At the EAM (force field) level, Cu₃AgNi (R3m) (remark: without LO-TO splitting) shows a highest phonon wavenumber at q = 0 (without LO–TO splitting) of 258 cm-1. At the DSH level, Br replacing I (Br_I) (site 1 of 3) in Rb₄CsI₅ (Immm) (1 in 15) shows a theoretical largest eigenvalue gap in the neighborhood of the Fermi level of 6.643 eV and a theoretical gap between the highest occupied and lowest unoccupied levels of 6.643 eV.